Task: estimate the r2SCAN result for gold-197 Mössbauer spectra of cubic LaPt₄Au (space group F4̄3m).
Answer: quadrupole splitting (Au) 0.00 mm/s

Q: What does r2SCAN give for gold-197 Mössbauer spectra of cubic CaLaAuGe (space group F4̄3m)?
A: The quadrupole splitting (Au) is 0.00 mm/s.

Task: estimate the r2SCAN result for the 197Au Mössbauer spectrum of Pd3AuB (space group Pm-3m).
Answer: quadrupole splitting (Au) 0.00 mm/s

Q: What does r2SCAN give for the 197Au Mössbauer spectrum of ScMgAuAl (space group F-43m)?
A: The quadrupole splitting (Au) is 0.00 mm/s.

Task: estimate the r2SCAN result for gold-197 Mössbauer spectra of cubic Ba₂Sr₆RhAu (space group Fm3̄m).
Answer: quadrupole splitting (Au) 0.00 mm/s

Task: estimate the r2SCAN result for gold-197 Mössbauer spectra of cubic Pd₂AuIn (space group Fm3̄m).
Answer: quadrupole splitting (Au) 0.00 mm/s

Task: estimate the r2SCAN result for iridium-193 Mössbauer spectra of cubic Ba₂Sr₆RhIr (space group Fm3̄m).
Answer: quadrupole splitting (Ir) 0.00 mm/s

Q: What does r2SCAN give for gold-197 Mössbauer spectra of cubic ScAgAuAl (space group F4̄3m)?
A: The quadrupole splitting (Au) is 0.00 mm/s.

Task: estimate the r2SCAN result for gold-197 Mössbauer spectra of cubic Ni₃AuN (space group Pm3̄m).
Answer: quadrupole splitting (Au) 0.00 mm/s

Q: What does r2SCAN give for gold-197 Mössbauer spectra of cubic AgAuBi (space group F4̄3m)?
A: The quadrupole splitting (Au) is 0.00 mm/s.

Q: What does r2SCAN give for gold-197 Mössbauer spectra of cubic Ag₇Au (space group Fm3̄m)?
A: The quadrupole splitting (Au) is 0.00 mm/s.

Q: What does r2SCAN give for the 197Au Mössbauer spectrum of AuBe5 (space group F-43m)?
A: The quadrupole splitting (Au) is 0.00 mm/s.

Q: What does r2SCAN give for gold-197 Mössbauer spectra of cubic PdCu₂Au (space group Fm3̄m)?
A: The quadrupole splitting (Au) is 0.00 mm/s.

Q: What does r2SCAN give for gold-197 Mössbauer spectra of cubic MgAgAuIn (space group F4̄3m)?
A: The quadrupole splitting (Au) is 0.00 mm/s.

Task: estimate the r2SCAN result for gold-197 Mössbauer spectra of cubic NiPdAuIn (space group F4̄3m).
Answer: quadrupole splitting (Au) 0.00 mm/s

Q: What does r2SCAN give for gold-197 Mössbauer spectra of Heusler ThAu₂In?
A: The quadrupole splitting (Au) is 0.00 mm/s.

Q: What does r2SCAN give for gold-197 Mössbauer spectra of cubic ScAgAuIn (space group F4̄3m)?
A: The quadrupole splitting (Au) is 0.00 mm/s.

Q: What does r2SCAN give for gold-197 Mössbauer spectra of cubic AuTi₂S₄ (space group Fd3̄m)?
A: The quadrupole splitting (Au) is 0.00 mm/s.

Q: What does r2SCAN give for tin-119 Mössbauer spectra of orthorhombic ZnMnSnSe₄ (space group Imma)?
A: The quadrupole splitting (Sn) is 0.23 mm/s, the field gradient Vzz (Sn) is -2.70 ×10²¹ V/m² and the field gradient's asymmetry (Sn) is 0.41.

Q: What does r2SCAN give for the 197Au Mössbauer spectrum of HoAuSn (space group F-43m)?
A: The quadrupole splitting (Au) is 0.00 mm/s.

Task: estimate the r2SCAN result for gold-197 Mössbauer spectra of cubic Y₂RuAu (space group Fm3̄m).
Answer: quadrupole splitting (Au) 0.00 mm/s

Q: What does r²SCAN+rVV10 give for the 119Sn Mössbauer spectrum of CrSnTe4 (space group Imma)?
A: The quadrupole splitting (Sn) is 0.35 mm/s.

Q: What does r2SCAN give for gold-197 Mössbauer spectra of cubic SrLaAu₂ (space group Fm3̄m)?
A: The quadrupole splitting (Au) is 0.00 mm/s.

Q: What does r2SCAN give for gold-197 Mössbauer spectra of cubic BaAu (space group Fm3̄m)?
A: The quadrupole splitting (Au) is 0.00 mm/s.

Q: What does r2SCAN give for gold-197 Mössbauer spectra of cubic Mg₃AuN (space group Pm3̄m)?
A: The quadrupole splitting (Au) is 0.00 mm/s.

Q: What does r2SCAN give for gold-197 Mössbauer spectra of cubic Ba₂CaAuO₆ (space group Fm3̄m)?
A: The quadrupole splitting (Au) is 0.00 mm/s.

Q: What does r2SCAN give for gold-197 Mössbauer spectra of cubic Mn₅AuS₈ (space group F4̄3m)?
A: The quadrupole splitting (Au) is 0.00 mm/s.

Q: What does r2SCAN give for gold-197 Mössbauer spectra of cubic LaCu₄Au (space group F4̄3m)?
A: The quadrupole splitting (Au) is 0.00 mm/s.

Q: What does r²SCAN+rVV10 give for gold-197 Mössbauer spectra of cubic Ba₂AuBi (space group Fm3̄m)?
A: The quadrupole splitting (Au) is 0.00 mm/s.

Task: estimate the r2SCAN result for the 197Au Mössbauer spectrum of Sc3AuN (space group Pm-3m).
Answer: quadrupole splitting (Au) 0.00 mm/s

Task: estimate the r2SCAN result for gold-197 Mössbauer spectra of cubic SrCaAgAu (space group F4̄3m).
Answer: quadrupole splitting (Au) 0.00 mm/s

Task: estimate the r2SCAN result for gold-197 Mössbauer spectra of cubic ScPdAuZn (space group F4̄3m).
Answer: quadrupole splitting (Au) 0.00 mm/s